Formula	Space group	System	Method	Remark	IP [eV]
Bi5SbSe2Te7	Cm, #8	two-dimensional crystal, 2L	r²SCAN+D3(BJ)	doubtful	5.26
BaSiF6	Fm-3m, #225	(110)-oriented surface, 12.1 Å thick film	TASK	-	7.93
Ag2S3	Fdd2	(100) surface, 12.0 Å film	PBEsol	-	5.42
BaGeAs2	I-42d	(110) surface, 13.2 Å film	PBEsol	-	3.88
Na2CN2	C2/m, #12	(010)-oriented surface, 14.8 Å thick film	PBEsol	-	4.42
RbLi2F3	Immm	(100) surface, 7.7 Å film	PBEsol	-	6.88
Mg2Zn3S5 (magnesium zinc sulfide)	I-4m2, #119	(100)-oriented surface, 5.8 Å thick film	GAM	-	5.92
Mn3ReO6 (manganese rhenium oxide)	P2_1/c, #14	(010)-oriented surface, 10.5 Å thick film	r²SCAN+rVV10	not the ground state; doubtful	5.09
LaPtBi intermetallic	P6_3mc, #186	(11-20)-oriented surface, 9.4 Å thick film	HSE06	-	4.07
YAuO2 (yttrium gold oxide)	P6_3/mmc, #194	(10-10)-oriented surface, 9.2 Å thick film	PBEsol	-	5.39
Cs2GeBr6	Fm-3m, #225	(110)-oriented surface, 3.8 Å thick film	PBEsol	-	6.24
CsHgBrI2	P2_1/m, #11	(100)-oriented surface, 7.8 Å thick film	TASK	-	6.21
MoSSe	-	P-on-S substitution in a sheet, on 1 of 12 sublattice sites	LDA	doubtful	6.00
HfNH	F-43m, #216	(110)-oriented surface, 8.7 Å thick film	HSE06	-	5.02
NaIBr3	P-1, #2	(001)-oriented surface, 16.1 Å thick film	WC	-	6.47
Rb2SrSnTe4 (rubidium strontium tin telluride)	I-42m, #121	(001)-oriented surface, 8.0 Å thick film	HSE06	-	5.87
CaHgO2 (calcium mercury oxide)	R-3m, #166	(11-20)-oriented surface, 3.6 Å thick film	HSE06	-	6.60
Sn3SeTe2	P-3m1, #164	(11-20)-oriented surface, 8.7 Å thick film	PBEsol	-	4.50
InGa4As2Sb3	I-4m2	(100) surface, 6.4 Å film	r2SCAN	-	4.69
BaBiS2F	P4/nmm	(100) surface, 4.2 Å film	vdW-DF3-opt1	-	5.82
orthorhombic SiP2	Pnma, #62	two-dimensional crystal, 3L	rVV10	-	5.67
Cs2PdS2 (cesium palladium sulfide)	Cmc2_1, #36	(010)-oriented surface, 12.5 Å thick film	HSE03	-	3.15
Ca2MgS3 (calcium magnesium sulfide)	P-3m1, #164	(11-20)-oriented surface, 9.7 Å thick film	PBEsol	-	4.49
Li2Cu2TiS4 (lithium copper titanium sulfide)	I-42m, #121	(001)-oriented surface, 5.6 Å thick film	HSE06	-	4.90